[r2SCAN with HSE06's shift] a-Si–Li–O (27.9 at.% Si, 10.9 at.% Li and 61.2 at.% O) (remark: a learned potential made the glass): calculated Tauc-plot optical bandgap = 7.07 eV, index of refraction (n) for 633 nm light = 1.493
[HSE06] amorphous Al55Si45 oxide (remark: a learned potential made the glass): calculated band gap E_g including band-tail states = 5.44 eV
[r2SCAN with HSE06's shift] a-Ga–In–O (22 at.% Ga, 18 at.% In and 60 at.% O) (remark: a learned potential made the glass): index of refraction (n) for 633 nm light = 2.003
[r2SCAN+rVV10] amorphous Si9Te77Se14 (remark: a learned potential made the glass): dens. = 5.210 g cm⁻³, Young's modulus E = 16.7 GPa, average number of nearest neighbors per atom = 2.35, average bond length = 2.683 Å, formation energy E_f = 0.0242 eV atom⁻¹
[r2SCAN with HSE06's shift] a-Si–Mg–Y–B–O–N (24.1 at.% Si, 6.6 at.% Mg, 4.3 at.% Y, 3.9 at.% B, 48.8 at.% O and 12.2 at.% N) (remark: a learned potential made the glass): calculated Tauc-plot optical bandgap = 5.17 eV, index of refraction (n) for 633 nm light = 1.686
[r²SCAN] a-SnGeSe (atomic ratio Sn:Ge:Se = 12:21:67) (remark: a learned potential made the glass): zero-frequency dielectric constant = 10.2
[r2SCAN with HSE06's shift] a-GeTeS (atomic ratio Ge:Te:S = 47:34:19) (remark: a learned potential made the glass): index of refraction (n) for 1550 nm light = 4.150
[r2SCAN+rVV10] a-Hf–Al–O (19.5 at.% Hf, 16.6 at.% Al and 63.9 at.% O) (remark: a learned potential made the glass): dens. = 6.998 g cm⁻³, Young's modulus E = 147 GPa, average cation coordination = 5.50, average bond length = 1.991 Å, formation energy E_f = -3.50 eV atom⁻¹
[r2SCAN with HSE06's shift] a-SiSe (atomic ratio Si:Se = 43:57) (remark: a learned potential made the glass): index of refraction (n) for 1550 nm light = 2.308
[r²SCAN] a-Sn–W–Si–O (22.6 at.% Sn, 5.7 at.% W, 3.1 at.% Si and 68.6 at.% O) (remark: a learned potential made the glass): zero-frequency dielectric constant = 12.2
[r2SCAN with HSE06's shift] amorphous Ti80Nb20 oxide (remark: a learned potential made the glass): calculated Tauc-plot optical bandgap = 3.96 eV, index of refraction (n) for 633 nm light = 2.405
[r2SCAN+rVV10] a-Hf–Si–O–N (26.1 at.% Hf, 7.8 at.% Si, 62.8 at.% O and 3.3 at.% N) (remark: a learned potential made the glass): dens. = 7.918 g cm⁻³, Young's modulus E = 136 GPa, average cation coordination = 5.78, average bond length = 2.033 Å, formation energy E_f = -3.43 eV atom⁻¹
[r2SCAN with HSE06's shift] a-SnGeSeS (atomic ratio Sn:Ge:Se:S = 8:29:42:21) (remark: a learned potential made the glass): index of refraction (n) for 1550 nm light = 2.498
[r2SCAN with HSE06's shift] a-GeSbTeSe (atomic ratio Ge:Sb:Te:Se = 13:9:71:7) (remark: a learned potential made the glass): index of refraction (n) for 1550 nm light = 4.557
[r²SCAN] amorphous Co70Ta18B12 (remark: a learned potential made the glass): dens. = 10.96 g cm⁻³, average number of nearest neighbors per atom = 12.1, average bond length = 2.523 Å, formation energy E_f = 0.000731 eV atom⁻¹
[r2SCAN with HSE06's shift] amorphous Ge17As10Te73 (remark: a learned potential made the glass; this method failed a lab check: Tauc gap, between like materials): calculated Tauc-plot optical bandgap = 0.600 eV